Computed values

When the gas-phase reaction RuCp2 + Si(OH)(NH2)3 → Ru(OSi(NH2)3)Cp + CpH (second reactant: a molecular model of a silanol on nitride; surface modeled: silicon nitride) is calculated with PW6B95-D3(BJ)//ωB97X-D3(BJ) (remark: not checked against measurements; the new group bends back onto the metal, which a surface may not allow), the reaction enthalpy at 298 K is 204.7 kJ/mol.
We ran PW6B95-D3(BJ)//ωB97X-D3(BJ) on WO2Cl2 + SiH3N(CH3)2 → WO2(N(CH3)2)Cl + SiH3Cl (ligand exchange, gas phase) (remark: not checked against measurements) and found that its reaction enthalpy at 298 K is -32.6 kJ/mol.